Calculated properties

With Boltzmann transport at a constant relaxation time (r2SCAN's bands fitted to HSE06's, with spin-orbit coupling), we obtain for calcium carbide (space group #205) (temperature: 600, bands: hse06, doping: 21) a Seebeck coefficient with 10²¹ electrons per cm³ at 600 K from the bands alone of -81 μV/K, a conductivity mass with 10²¹ electrons per cm³ at 600 K of 0.74 mₑ, a complexity factor with 10²¹ electrons per cm³ at 600 K of 2.7, a peak power factor with electrons at 600 K for 10 fs of 28.0 μW/(cm K²), a peak power factor with electrons at 600 K for 10 fs along the best axis of 28.0 μW/(cm K²) and a ratio of the best axis's peak power factor with electrons at 600 K to the worst axis's at that doping of 1.0.

With Boltzmann transport at a constant relaxation time (r2SCAN's bands fitted to HSE06's, with spin-orbit coupling), we obtain for the cesium silver chloride Cs4AgCl3 (space group #221) (temperature: 600, bands: hse06, doping: 21) a Seebeck coefficient with 10²¹ electrons per cm³ at 600 K from the bands alone of -154 μV/K, a conductivity mass with 10²¹ electrons per cm³ at 600 K of 0.99 mₑ, a complexity factor with 10²¹ electrons per cm³ at 600 K of 5.7, a peak power factor with electrons at 600 K for 10 fs of 67.6 μW/(cm K²), a peak power factor with electrons at 600 K for 10 fs along the best axis of 67.6 μW/(cm K²) and a ratio of the best axis's peak power factor with electrons at 600 K to the worst axis's at that doping of 1.0.

With Boltzmann transport at a constant relaxation time (r2SCAN's bands fitted to HSE06's, without spin-orbit coupling), we obtain for the lithium copper telluride LiCuTe (space group #120) (temperature: 600, bands: hse06, doping: 21) a Seebeck coefficient with 10²¹ electrons per cm³ at 600 K from the bands alone of -85 μV/K, a conductivity mass with 10²¹ electrons per cm³ at 600 K of 0.63 mₑ, a complexity factor with 10²¹ electrons per cm³ at 600 K of 3.7, a peak power factor with electrons at 600 K for 10 fs of 28.8 μW/(cm K²), a peak power factor with electrons at 600 K for 10 fs along the best axis of 28.9 μW/(cm K²) and a ratio of the best axis's peak power factor with electrons at 600 K to the worst axis's at that doping of 1.0.

Calculations on HfO2 (space group R-3) (temperature: 600, bands: hse06, doping: 21) with Boltzmann transport at a constant relaxation time (r2SCAN's bands fitted to HSE06's, with spin-orbit coupling) yield a Seebeck coefficient with 10²¹ electrons per cm³ at 600 K from the bands alone of -233 μV/K, a conductivity mass with 10²¹ electrons per cm³ at 600 K of 8.24 mₑ, a complexity factor with 10²¹ electrons per cm³ at 600 K of 0.7, a peak power factor with electrons at 600 K for 10 fs of 18.5 μW/(cm K²), a peak power factor with electrons at 600 K for 10 fs along the best axis of 20.7 μW/(cm K²) and a ratio of the best axis's peak power factor with electrons at 600 K to the worst axis's at that doping of 1.5.

With Boltzmann transport at a constant relaxation time (r2SCAN's bands fitted to HSE06's, with spin-orbit coupling), we obtain for O3-NaRhO2 (space group R-3m) (temperature: 600, bands: hse06, doping: 21) a Seebeck coefficient with 10²¹ electrons per cm³ at 600 K from the bands alone of -154 μV/K, a conductivity mass with 10²¹ electrons per cm³ at 600 K of 1.06 mₑ, a complexity factor with 10²¹ electrons per cm³ at 600 K of 5.1, a peak power factor with electrons at 600 K for 10 fs of 62.5 μW/(cm K²), a peak power factor with electrons at 600 K for 10 fs along the best axis of 71.0 μW/(cm K²) and a ratio of the best axis's peak power factor with electrons at 600 K to the worst axis's at that doping of 1.6.